First-principles data

* Te₃Y₂ in Immm, orthorhombic: HSE06+D3 formation energy -1.64 eV per atom
* GeHfIr₂Li₂SiTi in R3m, rhombohedral, temperature: 300: Boltzmann equation in PET-OMat, on a structure that the potential relaxed and DFT didn't share of the lattice thermal conductivity that is tunnelling between modes at 300 K by the Boltzmann equation in a learned potential 1.70 %, share of the heat-carrying phonons' scattering that is by four-phonon collisions at 300 K by the Boltzmann equation in a learned potential 4.8 %, free path beyond which half of the heat is carried at 300 K by the Boltzmann equation in a learned potential 55.0 nm, lattice thermal conductivity along a at 300 K by the Boltzmann equation in a learned potential 9.51 W/(m K), lattice thermal conductivity along b at 300 K by the Boltzmann equation in a learned potential 9.51 W/(m K), lattice thermal conductivity along c at 300 K by the Boltzmann equation in a learned potential 7.50 W/(m K)
* Al₂Co₄MnSc in P4/mmm, tetragonal: DFT (r2SCAN) largest atomic moment 3.20 μB, magnetisation 0.00 T, size of the spin polarisation at Fermi level 0.00 %, lead of parallel spins over the best other order -15.5 meV per magnetic atom
* AlNY₃ in Pm-3m, cubic: DFT (r2SCAN) product of λ and the phonons' mean square energy in r2SCAN, with any correction for spin-orbit coupling 160 meV², logarithmic mean energy of the phonons that couple 20.7 meV
* Al₂C₄N₈NaRb in P2₁2₁2, orthorhombic, temperature: 300: DFT (r2SCAN) share of the heat-carrying phonons' scattering that is by four-phonon collisions at 300 K by the Boltzmann equation in r2SCAN 28.3 %, free path beyond which half of the heat is carried at 300 K by the Boltzmann equation in r2SCAN 3.6 nm
* Ge₂NaO₆Sr in Fm-3m, cubic: r²SCAN+rVV10 plasma frequency along a 1.79 eV, plasma frequency along b 1.79 eV, plasma frequency along c 1.79 eV, highest plasma frequency of any direction 1.79 eV
* KSe₂Ta in P6₃/mmc, hexagonal: r²SCAN+rVV10 bulk modulus 70 GPa
* Os4Al4Ge3 in P-4c2, temperature: 300: Boltzmann equation in PET-MAD, on a structure that the potential relaxed and DFT didn't share of the lattice thermal conductivity that is tunnelling between modes at 300 K by the Boltzmann equation in a learned potential 15.04 %, share of the heat-carrying phonons' scattering that is by four-phonon collisions at 300 K by the Boltzmann equation in a learned potential 6.1 %, free path beyond which half of the heat is carried at 300 K by the Boltzmann equation in a learned potential 29.9 nm, lattice thermal conductivity along a at 300 K by the Boltzmann equation in a learned potential 3.14 W/(m K), lattice thermal conductivity along b at 300 K by the Boltzmann equation in a learned potential 3.14 W/(m K), lattice thermal conductivity along c at 300 K by the Boltzmann equation in a learned potential 2.23 W/(m K)
* GeLiMg₄Pd₄Sb₃ in Pmm2, orthorhombic: r²SCAN+rVV10 density 6.57 g/cm³, cohesive energy 3.63 eV/atom, states at Fermi level 0.30 per eV per atom
* AsK₂P in P2₁2₁2₁, orthorhombic: r²SCAN+rVV10 volume 28.8 Å³ per atom
* As₅Bi₃CdGe₃O₂₄ in P3, trigonal: hybrid DFT (HSE06) formation energy -1.38 eV per atom
* Na3WSb3Te2O18 in P321: r²SCAN+rVV10 formation energy -1.69 eV per atom
* Rb12Th6Se19 in Cm: hybrid DFT (HSE06) calculated least direct gap 2.98 eV, calculated band gap with spin-orbit coupling 2.88 eV
* Mn₃O₁₂SnTi₂ in Cmm2, orthorhombic: r²SCANh volume 10.0 Å³ per atom
* GaMnY in Pnma, orthorhombic: DFT (r2SCAN) formation energy -0.51 eV per atom
* Lu₂O₇Sn₂ in P4₁2₁2, tetragonal: hybrid DFT (HSE06) calculated band gap 4.23 eV